DFT results

fcc Cu(111) roughened by a two-layer-high mound of about one monolayer of its own atoms, slab cell with in-plane area A = 89 Å^2 by DFT-r2SCAN (remark: not checked against measurements) → fraction of reflected electrons that keep their in-plane wavevector 0.24, fraction of electrons reflected into another band 0.00
fcc Rh(111) roughened by a half-monolayer strip of its own atoms between two straight steps, step-step distance approx. 14.0 Å, in-plane cell area 75 Å² by DFT-r2SCAN (remark: not checked against measurements) → fraction of reflected electrons that keep their in-plane wavevector 0.31, fraction of electrons reflected into another band 0.39
bcc Mo(211) roughened by 0.5 monolayer of its own atoms on random lattice sites and then with 4.1 Cl atoms per nm², deposited at random and annealed, mean of 2 realizations, slab cross-section 146 Å² by DFT-r2SCAN (remark: not checked against measurements) → fraction of reflected electrons that keep their in-plane wavevector 0.26, fraction of electrons reflected into another band 0.47
L12 Al3Zr(111) with a flat, clean surface, 116 Å² surface cell by DFT-r2SCAN (remark: not checked against measurements) → fraction of reflected electrons that keep their in-plane wavevector 1, fraction of electrons reflected into another band 0.23
Al-terminated θ-CuAl2(110) with one adsorbed Si atom per cell, cut with its top layer 1.35 Å above the next (Al) layer, termination variant 1, 163 Å² surface cell by DFT-r2SCAN (remark: not checked against measurements) → fraction of reflected electrons that keep their in-plane wavevector 0.75, fraction of electrons reflected into another band 0.28
Pmmn Cu3Al(100) with one adsorbed N atom per cell, 92 Å² surface cell, with the a axis shorter than b by DFT-r2SCAN (remark: not checked against measurements) → fraction of reflected electrons that keep their in-plane wavevector 0.56, fraction of electrons reflected into another band 0.43
C54 TiSi2(001) with a flat, clean surface, 157 Å² surface cell, with a the shortest axis and c the longest by DFT-r2SCAN (remark: not checked against measurements; the bare face reconstructs in this cell) → fraction of reflected electrons that keep their in-plane wavevector 0.79, fraction of electrons reflected into another band 0.26